Simulation summary

Ba2TiSnO6 [P4/mmm], -1% biaxial strain in the (001) plane
functional: DFT-PBE
E(ε) − E(0): 2.804 meV per atom
half-trace of the in-plane stress tensor (compression negative): -3.076 GPa

GaAlPSb [P3m1], +3.38% shear strain between [1-100] and [0001]
functional: DFT-PBEsol
mean nearest-neighbor separation: 2.447 Å
distance from antimony to the closest atom in its first coordination shell: 2.581 Å
d_max from Sb to its first coordination shell: 2.642 Å

ZnHgSiTe4 [I-4]
functional: DFT-PBE
remark: doubtful
static k value: 15.0

bismuth aluminum oxide BiAlO3 [Pmm2], under an applied pressure of 3 GPa
functional: WC
remark: doubtful
DOS near E_F (about ±0.2 eV): 0.413 states/eV per atom